Calculated properties

1. Sn on Ga's site near the interface of amorphous HfO2 on amorphous InGaZnO4, 1.2 Å into the amorphous InGaZnO4 from interface 1: DFT-r2SCAN (remark: one site in one model; one charge is only metastable; includes a wider rearrangement of the stack; an unsure charge correction; the same calculation in HSE06 missed its lab check) transition level above valence band of amorphous InGaZnO4 (+1/0) 3.93 eV, transition level above valence band of amorphous InGaZnO4 (+1/-1) 2.75 eV
2. rearranged form of amorphous Si3N4 with NH2 and NH, one impact of a neutral 5 eV Cl atom, incident along the normal, on a line that passes 1.12 Å from N 4.2 Å below the top and 0.41 Å from Si 5.2 Å below the top, slab at 0 K, depths below the host's highest atom, negative above it: r2SCAN molecular dynamics (remark: one trajectory, not a mean; a learned potential made the glass) depth of the projectile (at 1.3 fs) -1.06 Å, depth of the projectile (at 13.3 fs) -0.40 Å, depth of the projectile (at 25.3 fs) 0.26 Å, depth of the projectile (at 37.3 fs) 0.92 Å, depth of the projectile (at 49.3 fs) 1.57 Å, depth of the projectile (at 61.3 fs) 2.20 Å
3. α-quartz SiO2 (P3221), Zr on Si's site next to Zr on Si's site, net spin 1 μB at charge +1 and 0 μB at charge 0: HISS + one-dimensional multiphonon theory with HSE06 coupling (remark: it has rearranged away from the named sites; the pair isn't bound at some charges; one vibration describes it poorly; other routes probably dominate; such values missed their lab check badly, and real capture can be far faster) direct multiphonon capture cross-section at 300 K (hole capture at charge 0) 7.1e-17 cm²
4. Ru(EtCp)(DMPD)–purge–H₂O–purge sequence for thermal ALD of Ru on a Ru(101̄1) substrate, doses: 10 Pa for 2 s then 100 Pa for 10 s, with 5 s purges, dmpd: 2,4-dimethylpentadienyl: a mean-field microkinetic model on RPBE//rev-vdW-DF2 (worse than guessing on published processes) (remark: this model missed its lab check; the model has no sink for the precursor's carbon, so any that stays limits growth; no growth of Ru; that may be false, as this functional puts deposition too far uphill) net Ru growth per cycle (100 °C) 0.00 atoms/nm², net Ru growth per cycle (200 °C) 0.00 atoms/nm², net Ru growth per cycle (300 °C) 0.00 atoms/nm², net Ru growth per cycle (400 °C) 0.00 atoms/nm²